First-principles data

We ran harmonic transition-state theory on rev-vdW-DF2 on the reaction Ir(EtCp)(cod)* → Ir(cyclo[CCH2CH2CHCHCH2CH2CH])(EtCp)* + H* on Ir(111) precovered with 5.6 NH per nm² (1.61 nm² cell, cod: 1,5-cyclooctadiene) (remark: this method missed its lab check on clean surfaces' barriers; the layer has a lower arrangement that the search missed; the layer rearranges into a higher form than its reference, and a lower one may exist; the search may have missed a lower arrangement of the layer; may be too fast, as any rise to the separated fragments isn't counted) and found that its log10 of the forward rate coefficient in s⁻¹ at 200 °C is 0.7, its log10 of the forward rate coefficient in s⁻¹ at 300 °C is 2.9 and its log10 of the forward rate coefficient in s⁻¹ at 400 °C is 4.4.

We ran r²SCAN on cleavage fracture along a (0001) sheet of H_i defects in SiC (space group P6$_3$mc, no. 186) (4H phase, planar H concentration 24.4 at./nm², i.e. 2 per primitive surface unit cell, electrically neutral cell, plane spacing d = 1.89 Å at the cut, Si termination facing C termination) (remark: the guests by themselves already part the crystal) and found that its energy per unit area to pull the two half-crystals rigidly apart by 0.25 Å is 0.004 J/m2, its energy per unit area to pull the two half-crystals rigidly apart by 0.45 Å is 0.009 J/m2, its energy per unit area to pull the two half-crystals rigidly apart by 0.52 Å is 0.011 J/m2, its energy per unit area to pull the two half-crystals rigidly apart by 0.65 Å is 0.014 J/m2, its energy per unit area to pull the two half-crystals rigidly apart by 0.9 Å is 0.020 J/m2 and its energy per unit area to pull the two half-crystals rigidly apart by 1.4 Å is 0.030 J/m2.

When the In$_{\mathrm{Si}}$ defect in Si (μ$_i$ = μ$_i$(pure element) for every species) is calculated with rev-vdW-DF2 with HSE06 band edges (remark: not checked against measurements), the formation energy for E$_F$ in the middle of the band gap is 1.57 eV and the favoured charge state with the Fermi energy at the middle of the band gap is -1 e.

When substitutional In on the Ge site in a freestanding puckered GeSe monolayer is calculated with HSE (remark: such sites, shapes and spins missed their lab check), the μ$_{spin}$, net, at charge +1 is 0.0 μB, the shortest In–Se interatomic distance at charge +1 is 2.59 angstrom, the Bader charge on In (q = +1) is 1.13 e, the μ$_{spin}$, net, at charge 0 is 1 μB, the shortest In–Se interatomic distance at charge 0 is 2.70 angstrom and the Bader charge on In (q = 0) is 0.85 e.